Simulation summary

Mo3WO12 (Cm), +2% biaxial strain in the (001) plane by rev-vdW-DF2 (remark: doubtful) -> mean electron mass 1.10 electron masses
AgPd2CoMg4 (R-3m) by DFT-r2SCAN (remark: not the ground state) -> net moment 0.20 μB per atom